{"formula": "As₂CsNaPt(1 0 0)", "sg": "Cmcm", "case": "6.8 Å film", "xc": "hybrid DFT (HSE06)", "theoretical energy gap [eV]": 1.20}